Simulation summary

1. SnSi7GeC (Cm, No. 8): GGA-PBEsol formation energy per atom 0.18 eV per atom
2. Y4AgAl3 (P4/mmm, No. 123): r²SCAN formation energy per atom -0.43 eV per atom
3. SrSnS2 (P2_1/m, No. 11): vdW-DF2 (remark: doubtful: it includes the strain energy of another functional's geometry) formation energy per atom -1.47 eV per atom
4. Ti2TaP (Cmcm, No. 63): N12 formation energy per atom -0.95 eV per atom
5. L12 AgCu3 (Pm-3m, No. 221): r²SCAN formation energy per atom 0.09 eV per atom
6. AuCu5 (Cmmm): rMS-RPBEl (remark: doubtful: it includes the strain energy of another functional's geometry) formation energy per atom -0.04 eV per atom
7. Mn2Co2SiGe (P-6m2): GGA-PBEsol formation energy per atom -0.33 eV per atom
8. MnPdAu4Ni6 (Pmm2, No. 25): BEEF-vdW (remark: doubtful: it includes the strain energy of another functional's geometry) formation energy per atom 0.13 eV per atom